First-principles data

tetragonal Er2CuO4 [I4/mmm] by SevenNet-l3i5 (machine-learned potential) → elastic tensor component C44 22.85 GPa, νH 0.335
monoclinic Cu9Zn2 [C2/m] by MACE-MPA-0 (machine-learned potential) → volume 12 Å^3/atom
ilmenite cadmium metastannate [R-3], -2% uniaxial strain along [11-20] by r2SCAN → volume 13 Å^3/atom
orthorhombic cuprous selenide [Cmcm] by r2SCAN → Debye temperature from elastic constants 226.9 K [lab value: Cu2Se (α, Fm-3m): Debye temperature = 235 K]
tetragonal Fe6Sc2N [P4/mmm] by r2SCAN (remark: doubtful) → formation energy -0.1 eV per atom
monoclinic WZrTiSe6 [Cm] by r2SCAN+rVV10 → volume 22 Å^3/atom
NbVSe4 [Pm] by LDA → near-Fermi-level density of states (DOS, window half-width ≈ 0.2 eV) 0.914 states/eV per atom, spin polarization near EF -11.21 %, max. atomic spin moment ms 0.523 μ_B
rhombohedral ScGe3O6H3 [R3m], at 1.5 GPa by PBEsol → conduction-band effective mass 0.74 m_0